First-principles data

With r2SCAN, we obtain for a neutral Sb-on-Ti antisite (14-fold site) in Ti6CoSb2 [P-62m] (27-atom cell) a density of states within about 0.4 eV of the Fermi level of 0.803 states/eV per atom. Calculations on Ir$_\text{As}$ in Ag$_3$AsS$_4$ [Pmn2$_1$] (1/4 substitution) with HSE06 yield a computed widest gap near the Fermi level of 1.327 eV and a computed gap between filled and empty levels of 1.327 eV. With PBEsol, we obtain for In$_\text{Si}$ in Zr$_3$SiN [Cmcm] (1/6 substitution) a density of states within about 0.4 eV of the Fermi level of 0.523 states/eV per atom. Calculations on Pb$_6$S$_2$Te$_3$Se [C2] with r2SCAN (remark: doubtful: the cell and its end members may not have kept one structure) yield an energy of mixing from Pb3SSe2 and Pb3STe2 in the C2/m structure of 6.245 meV/atom. Calculations on LaInZnTe3 [P21/m] with PET-MAD-S 1.6 (machine-learned potential) yield a volume of 35.9 Å³ per atom. With HSE12, we obtain for a slab cut parallel to the (110) plane of Cs$_2$CrF$_6$ (~13 Å thick, outermost F replaced by H) an ionization energy of 7.18 eV. Calculations on a (100) slab of InGaWO$_6$ [P-42$_1$m] (4.7 Å thick) with HSE06 yield a mean distance to the nearest neighbour of 1.839 Å, a distance between the film's outermost nuclei of 4.615 Å and a shortest distance between two atoms of 1.747 Å. Calculations on a (11-20) slab of ordered Zr$_{0.5}$Ti$_{0.5}$NbN$_2$ [P3m1] (7.5 Å thick) with r²SCAN+D3(BJ)-ATM yield a density of states within about 0.2 eV of the Fermi level of 0.526 states/eV per atom. Calculations on Br$_\text{S}$ (next to 4 Sn and 2 Sr) in SrSnS$_2$ [Pmc2$_1$] (1/16 substitution) with PBEsol (remark: doubtful) yield a substitution energy of 0.31 eV. Calculations on Hf2ZrTi5N8 [R3m] with r2SCAN yield a density of states within about 0.4 eV of the Fermi level of 0.370 states/eV per atom. With HISS, we obtain for YNi$_2$Zn$_3$ [P6/mmm] a density of states within about 0.4 eV of the Fermi level of 0.426 states/eV per atom. Calculations on In$_\text{Ge}$ in Fe$_5$Ge$_3$ [P6$_3$/mcm] (1/12 substitution) with PBEsol yield a lattice constant a of 6.980 Å, a lattice constant c of 4.723 Å, a mean distance from the doped site to its 11 nearest neighbours of 2.736 Å and a change in volume per atom of 3.791 %. With EV93, we obtain for a (100) slab of ordered CdSn$_{0.5}$Ge$_{0.5}$As$_2$ [I-4] (15.1 Å thick) an ionization energy of 4.40 eV. With HISS, we obtain for a neutral Y vacancy in YRhBi2 [P4/nmm] (32-atom cell) a density of states within about 0.4 eV of the Fermi level of 0.490 states/eV per atom. With r²SCAN+D3(BJ)+SOC, we obtain for Zr6Bi2As [P31m] a density of states within about 0.4 eV of the Fermi level of 0.758 states/eV per atom. Calculations on a (100) slab of Y$_2$Sb [I4/mmm] (8.7 Å thick) with SevenNet-0 (machine-learned potential) yield a surface energy of 0.64 J/m².